Computed values

Calculations on the KScSe2(10-10) surface (space group P-3m1, #164) (13.6 Å thin film) with GGA-PBEsol yield a CBM depth below vacuum of 3.4 eV. With GGA-PBEsol, we obtain for the (100) surface of CaHOF (space group Pmn21) (10.6 Å film) a CBM depth below vacuum of 1.5 eV.